Al5P2AsBi2 (space group #5) by r2SCAN+SOC → volume 25.0 Å³ per atom
CdPbBi2 (space group #122) by HSE06 hybrid DFT → volume 39.7 Å³ per atom
Ag2SnF6 (space group #162) by DFT (PBEsol) (remark: doubtful) → hole mass (harmonic mean over directions) 2.595 m_e
PbSi4C5 (space group #156) by PET-MAD-S 1.6 (machine-learned potential) → formation energy 0.21 eV per atom